{"formula": "orthorhombic intermetallic FeCo2Rh", "sg": "Pnma", "xc": "r2SCAN", "D(E) averaged from about 0.4 eV below to about 0.4 eV above E_F [states/eV per atom]": 0.898, "DOS spin polarization near E_F [%]": -68.10, "maximum local spin moment [μB]": 3.112}
{"formula": "cubic intermetallic ErMg2La", "sg": "Fm-3m", "xc": "HSE06", "maximum local spin moment [μB]": 3.012}